non-crystalline SiO2 with free OH at an areal density of 1.4 nm⁻², etch step (*O)2SiF2 + H2O(g) → (*O)SiF2(OH) + *OH (H2O breaking the Si-O back bond; once the site has reacted with 1 HF), Si center, neighbors before reaction F (1.58 Å), F (1.58 Å), O (1.59 Å) and O (1.60 Å), scission of the 1.60 Å bond, 1.45 nm² cell | RPBE//r2SCAN+rVV10 (remark: r2SCAN+rVV10 missed its lab check on barriers; one patch of a glass that a learned potential made; one site of one small amorphous model; the surface is metastable, as it has a lower form) | forward barrier from the adsorbed state 0.95 eV | ΔE_TS vs. isolated reactants 1.10 eV | reverse activation barrier 0.83 eV | E_a,overall (largest value of later-state energy minus earlier-state energy) 1.10 eV
Si(100)-(2×1) slab fully F-capped at the dimers, one F per dimer atom, etch step (*Ge)2SiF2 + HF(g) → (*Ge)SiF3 + *GeH (HF breaking the Si-Ge back bond; once the site has reacted with 1 F2; Ge in place of two of the site's Si neighbours), 1.18 nm² slab cell | RPBE//r2SCAN+rVV10 (remark: r2SCAN+rVV10 missed its lab check on barriers) | activation energy E_a, referenced to the adsorbed state 1.30 eV | ΔE_TS (relative to the separated reactants) 1.37 eV | reverse activation barrier, E_a,rev 1.97 eV | overall barrier height, max(E_j − E_i) for state j after state i 1.37 eV